[SevenNet-0 (machine-learned potential)] YHg [Pm-3m, cubic], neutral V_{Y}, 32-atom cell, Y-rich: defect formation energy = 1.38 eV
[DFT (PBEsol)] TaAs2 [C2/m, monoclinic], neutral V_{As} (5-fold site), 36-atom cell, As-rich: defect formation energy = 3.23 eV
[PET-OMat-S (machine-learned potential)] 2H-WSe2 [P63/mmc], neutral Se interstitial, under +0.5% of biaxial strain in the (0001) plane, 24-atom cell, W-rich (remark: doubtful: it includes the strain energy of another functional's geometry): defect formation energy = 4.74 eV
[PBE+D3(BJ)] LiSbTe2 [R-3m, rhombohedral], neutral V_{Li}, under -1% of biaxial strain in the (0001) plane (on the ordered crystal's own axes), 28-atom cell, from the pure elements: defect formation energy = 1.83 eV
[DFT (PBEsol)] Sr2Cu2SiGe [Pmm2, orthorhombic], neutral V_{Ge}, 24-atom cell, from the pure elements: defect formation energy = 1.67 eV
[PET-OMat-S (machine-learned potential)] ZnTe [F-43m], neutral Zn vacancy, 32-atom cell, Zn-rich: defect formation energy = 2.16 eV
[SevenNet-0 (machine-learned potential)] spinel CdGa2O4 [Fd-3m, cubic], neutral Cd_{Ga}, 28-atom cell, from the pure elements: defect formation energy = 3.13 eV
[PET-MAD-S 1.6 (machine-learned potential)] Hf2NbMoN4 [P-6m2], neutral Mo vacancy, 32-atom cell, from the pure elements: defect formation energy = -0.06 eV